DFT results

Ti₃AlC(001)/a-HfO₂/Ti₃AlC(001) stack, Ti atom (bonded to 1 O at 2.08 Å, 1 C at 2.10 Å and 4 Al at 2.73 to 3.08 Å; bonded to the added O; 1.8 Å into the electrode from the electrode's outer plane) at O on C's site (2.0 Å into the electrode from the electrode's outer plane) in a stack by LAK ΔSCF on r2SCAN geometries (remark: atoms' shifts narrowly missed their lab check; one small model of the interface; the stack's own moments are left out) → core-level Ti 2p3/2 binding energy (from the Fermi level, calibrated to one measured line) 454.28 eV, core-level Ti 2p binding-energy shift (relative to the mean line inside the electrode without the defect) 0.11 eV